Crystal & Symmetry & Case & Method & Result \\
\hline
alpha-SSn & - & S 2p3/2 & DFT-HSE06 & binding energy E$_B$ (E$_{VBM}$ = 0) 160.83 eV \\
K2NiF4-type Ca2GeO4 & I4/mmm & Ca 2p3/2 core level & DFT-HSE06 & binding energy E$_B$ (E$_{VBM}$ = 0) 343.25 eV \\
BaK$_2$MnO$_8$V$_2$ & P$\bar{3}$m1 & V 2p3/2 & r2SCAN+U & binding energy E$_B$ (E$_{VBM}$ = 0) 517.51 eV \\
ordered Ga$_{0.25}$Al$_{0.75}$P & P$\bar{4}$3m & Al 2p3/2 & DFT-HSE06 & binding energy E$_B$ (E$_{VBM}$ = 0) 72.35 eV \\
BiTaO4 & Pnna & O 1s core level & DFT-HSE06 & binding energy E$_B$ (E$_{VBM}$ = 0) 526.65 eV \\
O$_{12}$WY$_6$ & R$\bar{3}$ & W 4f, reference: tungsten, in space group 229 & DFT-r2SCAN & binding energy E$_B$ (E$_{VBM}$ = 0) 33.48 eV; shift in binding energy 2.08 eV; core-level binding energy shift due to initial-state effects 0.61 eV; core-hole screening contribution to the binding energy shift 1.47 eV \\
SrAl4O7 & C2/c & Al 2p3/2 core level & DFT-HSE06 & binding energy E$_B$ (E$_{VBM}$ = 0) 71.14 eV \\
CaCu$_2$O$_3$ & Pmmn & O 1s, reference: IrO2, in space group 136 & DFT-r2SCAN & binding energy E$_B$ (E$_{VBM}$ = 0) 528.78 eV; shift in binding energy -1.22 eV; core-level binding energy shift due to initial-state effects -2.01 eV; core-hole screening contribution to the binding energy shift 0.79 eV \\